First-principles data

[r²SCAN+rVV10] (110) B2 OsAl surface, film thickness 8.5 Å (remark: doubtful: it includes the strain energy of another functional's geometry): surface energy γ = 2.9 J/m^2
[r²SCAN+SOC] (101) Nb5Ga3 surface [I4/mcm, no. 140], film thickness 4.5 Å (remark: doubtful: it includes the strain energy of another functional's geometry): surface energy γ = 2.1 J/m^2
[DFT-r2SCAN] (101) Nb4Sn3 surface [I4/mmm, no. 139], film thickness 3.5 Å: surface energy γ = 1.7 J/m^2
[PET-MAD-S 1.6 (machine-learned potential)] (001) SrAg2GeS4 surface [I222, no. 23], film thickness 3.8 Å: surface energy γ = 0.4 J/m^2
[DFT-HSE06] K2CdGeSe4 [I-42m], (100) surface, 7.9 Å film: surface energy γ = 0.2 J/m^2
[PET-OMat-S (machine-learned potential)] MnRh5In4 [P4/mmm], (110) surface, 4.5 Å film: surface energy γ = 1.2 J/m^2
[PET-OMAD-S (machine-learned potential)] TiNb4Ge3 [I4/mcm], (101) surface, 9.0 Å film: surface energy γ = 2.0 J/m^2
[PET-OMat-S (machine-learned potential)] (100) MnNiP surface [P4/nmm, no. 129], film thickness 8.4 Å: surface energy γ = 1.6 J/m^2
[DFT-PBEsol] (110) YbGa surface [Pm-3m, no. 221], film thickness 5.0 Å (remark: doubtful: two programs disagree under PBEsol): surface energy γ = 0.9 J/m^2
[DFT-PBEsol] (110) AlN surface [P42/mnm, no. 136], film thickness 5.6 Å: surface energy γ = 2.5 J/m^2
[rev-vdW-DF2] (001) Nb6Mo5Ru surface [Immm, no. 71], film thickness 6.8 Å (remark: doubtful: it includes the strain energy of another functional's geometry): surface energy γ = 3.1 J/m^2
[BEEF-vdW] LuAu3 [Pmmn], (100) surface, 4.9 Å film (remark: doubtful: it includes the strain energy of another functional's geometry): surface energy γ = 0.7 J/m^2